Computed values

tetragonal YFe$_2$GeSi (I4mm, no. 107), -0.75% biaxial strain in the (001) plane | DFT (PBEsol) | magnetic moment 0.16 μB per atom
monoclinic Sr$_2$ZrPbO$_6$ (P2$_1$/c, no. 14) | mBEEF | electron effective mass 0.47 electron masses
hexagonal MgZn$_6$In (P$\bar{6}$m2, no. 187) | DFT (PBEsol) | density of states within about 0.2 eV of the Fermi level 0.333 states/eV per atom
scheelite strontium tungstate (I4$_1$/a, no. 88), -0.75% uniaxial strain along [110] | DFT (PBEsol) | lowest optical phonon at the zone centre (negative if imaginary) 67.86 cm⁻¹ | mean electronic relative permittivity 3.632 | long-wavelength refractive index (mean over directions) 1.906; vs expt.: unstrained SrWO4 (scheelite, I41/a): refractive index = 1.8897 (single crystal, at 632.8 nm, in the basal plane, minimum deviation prism)